Calculated properties

Task: estimate the HSE result for an As dopant on an O site (AsO) (3-fold site) in M-YTaO4 [#15] (1 in every 16 substituted).
Answer: length of lattice vector a 7.120 Å, unit-cell edge length b 11.33 Å, length of lattice vector c 5.079 Å, mean distance between the dopant and the closest atom 2.453 Å and per-atom volume change ΔV/V0 5.741 %

Q: What does r²SCAN give for a Sn dopant on an Al site (SnAl) (site 1 of 5) in trigonal InAl5P4Sb2 [#156] (1 in every 15 substituted)?
A: The length of lattice vector a is 4.097 Å, the length of lattice vector c is 20.12 Å, the mean distance between the dopant and its 4 nearest neighbours is 2.662 Å and the per-atom volume change ΔV/V0 is 1.502 %.

Q: What does r²SCAN give for a B dopant on a P site (BP) in chalcopyrite-type CuPN2 (1 in every 8 substituted)?
A: The length of lattice vector a is 4.432 Å, the length of lattice vector c is 7.640 Å, the mean distance between the dopant and its 4 nearest neighbours is 1.585 Å and the per-atom volume change ΔV/V0 is -1.971 %.

Task: estimate the r²SCAN result for trigonal BaMnP2Se8 [#147].
Answer: length of lattice vector a 6.225 Å, length of lattice vector c 9.045 Å, calculated density 4.846 g/cm3, mean nearest-neighbour (NN) spacing 2.355 Å and min. internuclear distance 2.160 Å

Q: What does r²SCAN give for monoclinic Pd3Pt2NiGe3 [#6]?
A: The length of lattice vector a is 6.470 Å, the unit-cell edge length b is 3.587 Å and the length of lattice vector c is 6.536 Å.

Task: estimate the r²SCAN result for a N dopant on a Ge site (NGe) (next to 2 Ge and 2 Si) in orthorhombic Sn2SiGe3 [#25] (1 in every 12 substituted).
Answer: length of lattice vector a 3.985 Å, unit-cell edge length b 12.34 Å, length of lattice vector c 6.164 Å, mean distance between the dopant and its 4 nearest neighbours 2.340 Å and per-atom volume change ΔV/V0 -3.258 %

Q: What does r²SCAN give for a Cd dopant on a Ti site (CdTi) in B2 TiRu (1 in every 16 substituted)?
A: The length of lattice vector a is 3.074 Å, the mean distance between the dopant and its 8 nearest neighbours is 2.745 Å and the per-atom volume change ΔV/V0 is 0.715 %.

Q: What does r²SCAN give for a Cu dopant on a Co site (CuCo) in orthorhombic CoNi3Al4 [#47] (1 in every 4 substituted)?
A: The length of lattice vector a is 2.866 Å, the unit-cell edge length b is 4.042 Å, the length of lattice vector c is 8.094 Å, the mean distance between the dopant and its 8 nearest neighbours is 2.508 Å and the per-atom volume change ΔV/V0 is 0.842 %.

Q: What does r²SCAN give for a Te dopant on an As site (TeAs) in rhombohedral MgNi2AsO6 [#146] (1 in every 4 substituted)?
A: The length of lattice vector a is 4.976 Å, the length of lattice vector c is 13.60 Å, the mean distance between the dopant and its 6 nearest neighbours is 1.927 Å and the per-atom volume change ΔV/V0 is 2.523 %.

Task: estimate the r²SCAN result for a Zr dopant on a Sr site (ZrSr) in hexagonal Sr2NiZn2P3 [#194] (1 in every 12 substituted).
Answer: length of lattice vector a 4.008 Å, length of lattice vector c 22.79 Å, mean distance between the dopant and its 12 nearest neighbours 3.107 Å and per-atom volume change ΔV/V0 -1.727 %

Q: What does GGA-PBEsol give for a substitutional Mn dopant (MnGe) in hexagonal-diamond Ge (1 in every 48 substituted)?
A: The length of lattice vector a is 3.982 Å, the length of lattice vector c is 6.616 Å, the mean distance between the dopant and its 4 nearest neighbours is 2.389 Å and the per-atom volume change ΔV/V0 is -0.739 %.

Q: What does r²SCAN give for an In dopant on a Hg site (InHg) in tetragonal Cs2HgSnTe4 [#121] (1 in every 4 substituted)?
A: The length of lattice vector a is 9.233 Å, the length of lattice vector c is 7.589 Å, the mean distance between the dopant and its 4 nearest neighbours is 2.854 Å and the per-atom volume change ΔV/V0 is -0.587 %.

Q: What does HSE give for Co substituting for Al in ScAlO3 perovskite [Pnma] (1 in 8)?
A: The length of lattice vector a is 5.214 Å, the unit-cell edge length b is 7.199 Å, the length of lattice vector c is 4.923 Å, the mean distance between the dopant and its 6 nearest neighbours is 1.908 Å and the per-atom volume change ΔV/V0 is -0.092 %.

Q: What does r²SCAN give for Ta substituting for Ti (site 3 of 3) in Ti3VAl2C2 [P-3m1] (5.56% Ta)?
A: The length of lattice vector a is 3.009 Å, the length of lattice vector c is 27.14 Å, the mean distance between the dopant and its 3 nearest neighbours is 2.128 Å and the per-atom volume change ΔV/V0 is 0.164 %.

Q: What does r²SCAN give for Te substituting for Bi in RbGaBiH [P3m1] (16.7% Te)?
A: The length of lattice vector a is 4.565 Å, the length of lattice vector c is 6.221 Å and the per-atom volume change ΔV/V0 is 0.826 %.

Q: What does r²SCAN give for tetragonal NbCuAl2 [#123]?
A: The length of lattice vector a is 3.962 Å and the length of lattice vector c is 3.762 Å.

Q: What does r²SCAN give for tetragonal TiAu5Zn4 [#123] (remark: doubtful: the k-mesh, or the interpolation on it, may be too coarse)?
A: The length of lattice vector a is 3.084 Å and the length of lattice vector c is 16.75 Å.

Task: estimate the GGA-PBEsol result for monoclinic GaAl7P3As5 [#6].
Answer: length of lattice vector a 9.683 Å, unit-cell edge length b 3.956 Å and length of lattice vector c 9.689 Å

Q: What does r²SCAN give for an In dopant on a Sn site (InSn) (site 2 of 5) in monoclinic Sn5Ge8Si [#8] (1 in every 15 substituted)?
A: The length of lattice vector a is 7.326 Å, the unit-cell edge length b is 4.227 Å, the length of lattice vector c is 24.42 Å, the mean distance between the dopant and its 4 nearest neighbours is 2.602 Å and the per-atom volume change ΔV/V0 is -0.061 %.

Task: estimate the GGA-PBEsol result for rhombohedral Pb2CGe [#160].
Answer: length of lattice vector a 4.047 Å, length of lattice vector c 20.95 Å, calculated density 8.367 g/cm3, mean nearest-neighbour (NN) spacing 2.413 Å and min. internuclear distance 2.283 Å

Q: What does HSE give for NaGeP [P63mc]?
A: The length of lattice vector a is 3.633 Å, the length of lattice vector c is 11.38 Å, the calculated density is 3.233 g/cm3, the mean nearest-neighbour (NN) spacing is 2.597 Å and the min. internuclear distance is 2.397 Å.

Q: What does GGA-PBEsol give for C substituting for Al in Al6Ge5 [R-3c] (8.33% C)?
A: The length of lattice vector a is 11.15 Å, the length of lattice vector c is 11.69 Å, the mean distance between the dopant and its 5 nearest neighbours is 2.137 Å and the per-atom volume change ΔV/V0 is -5.011 %.

Task: estimate the r²SCAN result for monoclinic K2SrThS4 [#10].
Answer: length of lattice vector a 7.401 Å, unit-cell edge length b 4.271 Å and length of lattice vector c 7.716 Å

Task: estimate the r²SCAN result for orthorhombic Al4NP2As [#25].
Answer: length of lattice vector a 3.725 Å, unit-cell edge length b 3.731 Å and length of lattice vector c 10.28 Å